Crystal; Space group; Theory; Result
Zr2Ni5Ir; Pbam, #55; r²SCAN; "real part ε_1 of the complex permittivity for 633 nm light 16; ε_2 at 633 nm 43"
ScMgIrZn; F-43m, #216; r²SCAN; "bare plasma frequency ω_pl 5.87 eV; v_F,rms 6.43 ×10⁵ m/s; bulk resistivity × electron mean free path 9.39 ×10⁻¹⁶ Ω m²"
Pt9GaSn2; P4/mmm; r²SCAN; "bare conduction-electron plasma energy E_p 2.34 eV; lowest bare plasma energy over all polarisations 2.10 eV; energy of the lowest-lying plasmon 22.64 eV; fraction of incident sunlight absorbed by an opaque specimen 41 %; visible transmittance T_vis at a film thickness of 10 nm 10 %; energy width ΔE of the hyperbolic window 0.00 eV"
Sr2Ir3AuSb4; P-4m2, #115; HSE06; calculated E_g 0.0 eV
Ti4AlGe7; I-4m2, #119; r²SCAN; "CIELAB lightness L* 79; a* (CIELAB colour) -1; CIE 1976 b* coordinate 1; chroma in the CIE L*a*b* colour space 1"
NaBH4 (sodium borohydride); P42/nmc, #137; r²SCAN + SOC; "spin splitting of the valence band 0.00 meV; valence-band spin-splitting coefficient α 0.00 eV Å; conduction-band spin splitting Δ_c 0.00 meV; conduction-band spin-splitting constant α 0.00 eV Å"
TaSbSe4; C2/m, #12; r²SCAN+rVV10; resistivity–mean free path product along the worst axis 389 ×10⁻¹⁶ Ω m²
La2Pt3CuSi4; P-4m2, #115; r²SCAN; "CIELAB lightness L* 72; a* (CIELAB colour) 2; CIE 1976 b* coordinate 4; chroma in the CIE L*a*b* colour space 4"
benitoite-type KCaP3O9; -; r²SCAN; bulk elastic modulus 48 GPa
Ca2LaMgN; P4/mmm; r²SCAN+rVV10; "optical reflectivity R at 450 nm 55 %; optical reflectivity R at 550 nm 38 %; optical reflectivity R at 633 nm 35 %; optical reflectivity R at 650 nm 33 %"
Tl5UTe5; P-1; r²SCAN+rVV10; "mean Bader basin volume V_Bader of Tl 35.1 Å³; mean Bader basin volume V_Bader of U 23.0 Å³; mean Bader basin volume V_Bader of Te 41.2 Å³"
BaSc(AsO4)2; C2/m, #12; r²SCAN; "resistivity–mean free path product along the worst axis 320 ×10⁻¹⁶ Ω m²; current spin polarisation P -100 %"
Co2Zn; C2/m, #12; r²SCAN; "3d orbital population per Co atom (occupied states) 7.9; mean energy of the filled cobalt 3d states measured from the Fermi level -2.55 eV; 3d orbital population per Zn atom (occupied states) 10; mean energy of the filled zinc 3d states measured from the Fermi level -7.75 eV"
Ca3Pt4Zn4; Immm, #71; r²SCAN; calculated E_g 0.0 eV
Ba8Sb5Te; I-4, #82; r²SCAN+rVV10; "Ba 5d PDOS at E_F (states/eV/Ba atom) 0.26; Sb 5s PDOS at E_F (states/eV/Sb atom) 0.006; Sb 5p PDOS at E_F (states/eV/Sb atom) 1.46; Te 5s PDOS at E_F (states/eV/Te atom) 0.006; Te 5p PDOS at E_F (states/eV/Te atom) 0.11"
Na5H7Se4O18; P-1, #2; r²SCAN shifted to the HSE06 gap; "refractive index n (λ → ∞) 1.60; electronic dielectric constant 2.56; index of refraction at 589 nm 1.62; double refraction at long wavelengths 0.032; Δn at 589 nm 0.033; Abbe number (ν_d) 56"
KFe(SeO4)2; C2/m, #12; r²SCAN+U; "hole effective mass at 11° from the a axis 4.1 m0; hole eff. mass (b direction) 6.0 m0; m_h at 11° to the (001) plane normal 18 m0"
Na3Sr2RuO6; C2/m, #12; r²SCAN shifted to the HSE06 gap; "refractive index n (λ → ∞) 1.99; electronic dielectric constant 3.94; index of refraction at 589 nm 2.08; double refraction at long wavelengths 0.054; Δn at 589 nm 0.060; Abbe number (ν_d) 12"
CaHf2Rh3; P4/mmm, #123; r²SCAN; "modulus of elasticity in shear 50.5 GPa; E 133 GPa; Poisson's ratio 0.32; mass density 10.6 g cm⁻³; bulk modulus −V(∂P/∂V) 120 GPa; universal anisotropy 0.11"
Ca6Zn5Ga; Cmmm, #65; r²SCAN; DOS at the Fermi level 0.60 per eV per atom
TlFeI3; Pnma, #62; r²SCAN+U+rVV10 shifted to the HSE06 gap; "refractive index n (λ → ∞) 2.35; electronic dielectric constant 5.52; index of refraction at 589 nm 2.48; double refraction at long wavelengths 0.054; Δn at 589 nm 0.069; Abbe number (ν_d) 13"
LaRh3P; I4mm, #107; r²SCAN; mean atomic volume 17 A^3/atom
Y6Ir5Au; Immm, #71; r²SCAN; Fermi-level density of states g(E_F) in the presence of SOC 0.43 per eV per atom
Ca2ZrMoO6; P21/c, #14; HSE06; calculated E_g 1.6 eV
Sc2Pd2Ga3Ge; Cm, #8; r²SCAN; "real part ε_1 of the complex permittivity for 633 nm light 2.0; ε_2 at 633 nm 22"
C18H32Cl2N12O4Zn; P-1, #2; r²SCAN+rVV10; "2p orbital population per N atom (occupied states) 3.6; occupied N 2p band center relative to the valence band maximum -4.96 eV; 1s orbital population per H atom (occupied states) 0.6; occupied H 1s band center relative to the valence band maximum -6.78 eV; 3p orbital population per Cl atom (occupied states) 5.7; occupied Cl 3p band center relative to the valence band maximum -1.02 eV"
C12H25NO5; P1, #1; r²SCAN; band gap E_g neglecting spin-orbit coupling (r2SCAN) 5.23 eV
PbFeBrCl4; P-1, #2; r²SCAN+U+rVV10; ΔE to next VB (same spin) 0.00 eV
TlMo6O17; P-3m1, #164; r²SCAN+U; mean atomic volume 16 A^3/atom
V3Rh3Pt2; Pmmm, #47; r²SCAN; "minimum V–Rh interatomic distance 2.66 Å; minimum V–Pt interatomic distance 2.69 Å; minimum Rh–Pt interatomic distance 2.70 Å"
TlY(CO3)2; C2/c; r²SCAN shifted to the HSE06 gap + SOC; "direct absorption edge (α = 1 μm⁻¹) 5.67 eV; calculated energy difference ΔE (absorption onset minus band gap) 0.22 eV; direct absorption edge (α = 10 μm⁻¹) 5.86 eV; α_direct at λ = 589 nm 0.00 per μm; limiting efficiency of a 0.5-micrometre-thick solar cell based on the direct absorption spectrum 0.0 %"
Sc2InSb; I-4m2, #119; r²SCAN; "bare conduction-electron plasma energy E_p 3.35 eV; lowest bare plasma energy over all polarisations 2.63 eV; energy of the lowest-lying plasmon 14.23 eV; fraction of incident sunlight absorbed by an opaque specimen 47 %; visible transmittance T_vis at a film thickness of 10 nm 22 %; energy width ΔE of the hyperbolic window 0.00 eV"